When V_O defect in a stack of a-Al2O3 sandwiched between TiN(001) electrodes, with added O at an areal density of 5.2 nm⁻² (interface #1, 1.9 Å from the electrode's outermost atomic layer, first shell of 2 Al and 1 Ti, 8.6×10¹³/cm²) is calculated with HSE06 (remark: one site in one model), the number of Bader electrons that the electrode gains from the defect is 0.77.
We ran DD-r2SCAN on a H interstitial defect neighboring a H interstitial defect (H_i–H_i) in monoclinic hafnium(IV) oxide (spin magnetic moments of 0 and 1 μB in charge states +2 and +1, respectively) (remark: one charge is never the lowest (negative U); the pair isn't bound at some charges; the host also self-traps holes; such values missed their lab check) and found that its vertical emission energy if radiative (hole capture at charge +1) is 4.75 eV.
We ran rev-vdW-DF2 on COH(a) → OH(a) + C(a), TaSi2(10-12), Si termination (remark: this method missed its lab check) and found that its activation barrier from the adsorbed reactant is 0.66 eV.
We ran r2SCAN+rVV10 on an O atom (bonded to C and Zr; one of 4 alike) of gaseous tetramethoxozirconium (Zr(OMe)4) (isolated molecule) and found that its bond length O-C is 1.39 Å and its bond length O-Zr is 1.93 Å.
We ran r2SCAN+rVV10 on r2SCAN geometries on amorphous HfSiO4 with one added Rh atom (total charge +1, E_F halfway between the band edges, sample mean over cells with the metal at each cell's lowest-energy site) (remark: not checked against measurements; a learned potential made the glass) and found that its solution energy (against bulk Rh) is 2.22 eV and its solution energy (against a free Rh atom) is -3.57 eV.
We ran PBEsol on a CaTiO3-based perovskite alloy with 1 Nb on the Ti sublattice and 1 N on the O sublattice per 8 formula units (lowest-energy configuration found, zero stress, space group P1, pseudocubic axes a ≤ b ≤ c, single-domain response at 0 K and constant strain) (remark: the same calculation in r2SCAN+rVV10 missed its lab check; functionals disagree on how polar it is; the cell is polar, so this may be a frozen ferroelectric's response; r2SCAN+rVV10 overestimates undoped CaTiO3's permittivity) and found that its lowest principal static permittivity is 94.6, its middle principal static permittivity is 145 and its highest principal static permittivity is 209.
When the reaction [C4H9S]* + HfCl4 → Cl* + [C4H9S]HfCl3 at a full inhibitor layer of butanethiol (bound by BuSH → C4H9S* + H*; 5.1 per nm²) on bare C54-phase TiSi2(001) (1.57 nm² supercell, gas pressure 10 Pa) is calculated with transition-state theory on optB88-vdW//r2SCAN+rVV10 (remark: not checked against measurements; a higher saddle may lie on the way; from a constrained structure, not a true saddle; other bonds change too; the slab has a lower form; with estimated vibrations), the Arrhenius activation energy of the reaction from the adsorbed state (250 °C) is 2.67 eV, the log10 of the rate constant of the reaction from the adsorbed state in s⁻¹ (250 °C) is -13.8, the log10 of the reverse rate constant in s⁻¹ (250 °C) is -3.7 and the log10 of the reaction probability per collision (250 °C) is -26.0.
We ran RPBE//r2SCAN+rVV10 on the etch step *NbF2 + *F → NbF3(g) (the Nb is an adatom, and takes F from the terrace) on (110) surface of niobium carrying 7.3 F per nm² on the terrace (surface area of 1.23 nm² per cell) (remark: not checked against measurements) and found that its reaction energy (to the adsorbed products, before desorption) is 0.61 eV.